Formula, Symmetry, Theory, Result
L12 ErPt3, -, r2SCAN, square root of the per-axis mean-square displacement (MSD) of Er at 298 K 0.065 angstrom; square root of the per-axis mean-square displacement (MSD) of Pt at 298 K 0.066 angstrom
Th2N2Se, P-3m1, r2SCAN, square root of the per-axis mean-square displacement (MSD) of Th at 298 K 0.060 angstrom; square root of the per-axis mean-square displacement (MSD) of N at 298 K 0.077 angstrom; square root of the per-axis mean-square displacement (MSD) of Se at 298 K 0.079 angstrom
KLaTe2, R-3m, r2SCAN+rVV10, square root of the per-axis mean-square displacement (MSD) of K at 298 K 0.144 angstrom; square root of the per-axis mean-square displacement (MSD) of La at 298 K 0.109 angstrom; square root of the per-axis mean-square displacement (MSD) of Te at 298 K 0.114 angstrom
ScAu3, "Pmmn, orthorhombic", r2SCAN, square root of the per-axis mean-square displacement (MSD) of Sc at 298 K 0.085 angstrom; square root of the per-axis mean-square displacement (MSD) of Au at 298 K 0.089 angstrom
Ba2H2Se, "P-3m1, trigonal", r2SCAN+rVV10, square root of the per-axis mean-square displacement (MSD) of Ba at 298 K 0.106 angstrom; square root of the per-axis mean-square displacement (MSD) of H at 298 K 0.181 angstrom; square root of the per-axis mean-square displacement (MSD) of Se at 298 K 0.109 angstrom
MnIn4SnS8, R3m, r2SCAN, square root of the per-axis mean-square displacement (MSD) of Mn at 298 K 0.113 angstrom; square root of the per-axis mean-square displacement (MSD) of In at 298 K 0.112 angstrom; square root of the per-axis mean-square displacement (MSD) of Sn at 298 K 0.103 angstrom; square root of the per-axis mean-square displacement (MSD) of S at 298 K 0.105 angstrom
Nb4Ni2C, "Fd-3m, cubic", r2SCAN, square root of the per-axis mean-square displacement (MSD) of Nb at 298 K 0.064 angstrom; square root of the per-axis mean-square displacement (MSD) of Ni at 298 K 0.074 angstrom; square root of the per-axis mean-square displacement (MSD) of C at 298 K 0.064 angstrom
ordered W0.5Mo0.5Te2, "P-6m2, hexagonal", r2SCAN+rVV10, square root of the per-axis mean-square displacement (MSD) of W at 298 K 0.076 angstrom; square root of the per-axis mean-square displacement (MSD) of Mo at 298 K 0.075 angstrom; square root of the per-axis mean-square displacement (MSD) of Te at 298 K 0.080 angstrom
AgGe2AsSe6, C2/c, r2SCAN+rVV10, square root of the per-axis mean-square displacement (MSD) of Ag at 298 K 0.210 angstrom; square root of the per-axis mean-square displacement (MSD) of Ge at 298 K 0.116 angstrom; square root of the per-axis mean-square displacement (MSD) of As at 298 K 0.136 angstrom; square root of the per-axis mean-square displacement (MSD) of Se at 298 K 0.135 angstrom
alpha-ZnP2O6, C2/c, r2SCAN, square root of the per-axis mean-square displacement (MSD) of Zn at 298 K 0.085 angstrom; square root of the per-axis mean-square displacement (MSD) of P at 298 K 0.071 angstrom; square root of the per-axis mean-square displacement (MSD) of O at 298 K 0.094 angstrom
YMoN3, Ama2, r2SCAN, square root of the per-axis mean-square displacement (MSD) of Y at 298 K 0.083 angstrom; square root of the per-axis mean-square displacement (MSD) of Mo at 298 K 0.058 angstrom; square root of the per-axis mean-square displacement (MSD) of N at 298 K 0.085 angstrom
MgAuO2, "Cmmm, orthorhombic", r2SCAN, square root of the per-axis mean-square displacement (MSD) of Mg at 298 K 0.083 angstrom; square root of the per-axis mean-square displacement (MSD) of Au at 298 K 0.067 angstrom; square root of the per-axis mean-square displacement (MSD) of O at 298 K 0.077 angstrom
EuCuAs, "P63/mmc, hexagonal", r2SCAN, square root of the per-axis mean-square displacement (MSD) of Eu at 298 K 0.089 angstrom; square root of the per-axis mean-square displacement (MSD) of Cu at 298 K 0.096 angstrom; square root of the per-axis mean-square displacement (MSD) of As at 298 K 0.086 angstrom
Sc4InN3, "P63/mmc, hexagonal", r2SCAN, square root of the per-axis mean-square displacement (MSD) of Sc at 298 K 0.059 angstrom; square root of the per-axis mean-square displacement (MSD) of In at 298 K 0.086 angstrom; square root of the per-axis mean-square displacement (MSD) of N at 298 K 0.064 angstrom
Ba4LaMn3O12, R-3m, r2SCAN+U, square root of the per-axis mean-square displacement (MSD) of Ba at 298 K 0.097 angstrom; square root of the per-axis mean-square displacement (MSD) of La at 298 K 0.074 angstrom; square root of the per-axis mean-square displacement (MSD) of Mn at 298 K 0.071 angstrom; square root of the per-axis mean-square displacement (MSD) of O at 298 K 0.111 angstrom
lithium diphosphate (Li4P2O7), "P-1, triclinic", r2SCAN, square root of the per-axis mean-square displacement (MSD) of Li at 298 K 0.116 angstrom; square root of the per-axis mean-square displacement (MSD) of P at 298 K 0.079 angstrom; square root of the per-axis mean-square displacement (MSD) of O at 298 K 0.101 angstrom
BaSrZnN2, "I4mm, tetragonal", r2SCAN, square root of the per-axis mean-square displacement (MSD) of Ba at 298 K 0.094 angstrom; square root of the per-axis mean-square displacement (MSD) of Sr at 298 K 0.104 angstrom; square root of the per-axis mean-square displacement (MSD) of Zn at 298 K 0.098 angstrom; square root of the per-axis mean-square displacement (MSD) of N at 298 K 0.117 angstrom
Bi2MgPtO6, P21/c, r2SCAN, square root of the per-axis mean-square displacement (MSD) of Bi at 298 K 0.075 angstrom; square root of the per-axis mean-square displacement (MSD) of Mg at 298 K 0.077 angstrom; square root of the per-axis mean-square displacement (MSD) of Pt at 298 K 0.055 angstrom; square root of the per-axis mean-square displacement (MSD) of O at 298 K 0.082 angstrom
FeVAsO6, P42nm, r2SCAN+U, square root of the per-axis mean-square displacement (MSD) of Fe at 298 K 0.061 angstrom; square root of the per-axis mean-square displacement (MSD) of V at 298 K 0.058 angstrom; square root of the per-axis mean-square displacement (MSD) of As at 298 K 0.051 angstrom; square root of the per-axis mean-square displacement (MSD) of O at 298 K 0.066 angstrom
BABF (BaAl(BO3)F2), "P63/m, hexagonal", r2SCAN, square root of the per-axis mean-square displacement (MSD) of Ba at 298 K 0.088 angstrom; square root of the per-axis mean-square displacement (MSD) of Al at 298 K 0.076 angstrom; square root of the per-axis mean-square displacement (MSD) of B at 298 K 0.078 angstrom; square root of the per-axis mean-square displacement (MSD) of O at 298 K 0.092 angstrom; square root of the per-axis mean-square displacement (MSD) of F at 298 K 0.111 angstrom
zirconium dioxide (ZrO2), "Pnma, orthorhombic", r2SCAN, square root of the per-axis mean-square displacement (MSD) of Zr at 298 K 0.058 angstrom; square root of the per-axis mean-square displacement (MSD) of O at 298 K 0.072 angstrom
LaNiIn4, "Cmcm, orthorhombic", r2SCAN, square root of the per-axis mean-square displacement (MSD) of La at 298 K 0.093 angstrom; square root of the per-axis mean-square displacement (MSD) of Ni at 298 K 0.094 angstrom; square root of the per-axis mean-square displacement (MSD) of In at 298 K 0.100 angstrom
AgIn4SbSe8, "R3m, rhombohedral", r2SCAN+rVV10, square root of the per-axis mean-square displacement (MSD) of Ag at 298 K 0.164 angstrom; square root of the per-axis mean-square displacement (MSD) of In at 298 K 0.144 angstrom; square root of the per-axis mean-square displacement (MSD) of Sb at 298 K 0.140 angstrom; square root of the per-axis mean-square displacement (MSD) of Se at 298 K 0.129 angstrom
CrHfNbO6, "P42nm, tetragonal", r2SCAN+U, square root of the per-axis mean-square displacement (MSD) of Cr at 298 K 0.056 angstrom; square root of the per-axis mean-square displacement (MSD) of Hf at 298 K 0.066 angstrom; square root of the per-axis mean-square displacement (MSD) of Nb at 298 K 0.062 angstrom; square root of the per-axis mean-square displacement (MSD) of O at 298 K 0.073 angstrom
Na2Se2O7, "P-1, triclinic", r2SCAN, square root of the per-axis mean-square displacement (MSD) of Na at 298 K 0.146 angstrom; square root of the per-axis mean-square displacement (MSD) of Se at 298 K 0.109 angstrom; square root of the per-axis mean-square displacement (MSD) of O at 298 K 0.140 angstrom
gadolinium pyrosilicate (Gd2Si2O7), "P21/c, monoclinic", r2SCAN, square root of the per-axis mean-square displacement (MSD) of Gd at 298 K 0.071 angstrom; square root of the per-axis mean-square displacement (MSD) of Si at 298 K 0.065 angstrom; square root of the per-axis mean-square displacement (MSD) of O at 298 K 0.082 angstrom
KCrV2O7, "P2/c, monoclinic", r2SCAN+U, square root of the per-axis mean-square displacement (MSD) of K at 298 K 0.136 angstrom; square root of the per-axis mean-square displacement (MSD) of Cr at 298 K 0.067 angstrom; square root of the per-axis mean-square displacement (MSD) of V at 298 K 0.070 angstrom; square root of the per-axis mean-square displacement (MSD) of O at 298 K 0.088 angstrom
SrInAlTe4, P4/nbm, r2SCAN+rVV10, square root of the per-axis mean-square displacement (MSD) of Sr at 298 K 0.135 angstrom; square root of the per-axis mean-square displacement (MSD) of In at 298 K 0.123 angstrom; square root of the per-axis mean-square displacement (MSD) of Al at 298 K 0.117 angstrom; square root of the per-axis mean-square displacement (MSD) of Te at 298 K 0.118 angstrom
AgIn5Se4S4, "P-42m, tetragonal", r2SCAN+rVV10, square root of the per-axis mean-square displacement (MSD) of Ag at 298 K 0.186 angstrom; square root of the per-axis mean-square displacement (MSD) of In at 298 K 0.122 angstrom; square root of the per-axis mean-square displacement (MSD) of Se at 298 K 0.132 angstrom; square root of the per-axis mean-square displacement (MSD) of S at 298 K 0.118 angstrom
Sr4N2Se, "Cmcm, orthorhombic", r2SCAN, square root of the per-axis mean-square displacement (MSD) of Sr at 298 K 0.104 angstrom; square root of the per-axis mean-square displacement (MSD) of N at 298 K 0.115 angstrom; square root of the per-axis mean-square displacement (MSD) of Se at 298 K 0.107 angstrom
Ca8P5Cl, I-4, r2SCAN, square root of the per-axis mean-square displacement (MSD) of Ca at 298 K 0.102 angstrom; square root of the per-axis mean-square displacement (MSD) of P at 298 K 0.095 angstrom; square root of the per-axis mean-square displacement (MSD) of Cl at 298 K 0.140 angstrom
SrCuSF, "P4/nmm, tetragonal", r2SCAN, square root of the per-axis mean-square displacement (MSD) of Sr at 298 K 0.087 angstrom; square root of the per-axis mean-square displacement (MSD) of Cu at 298 K 0.143 angstrom; square root of the per-axis mean-square displacement (MSD) of S at 298 K 0.094 angstrom; square root of the per-axis mean-square displacement (MSD) of F at 298 K 0.096 angstrom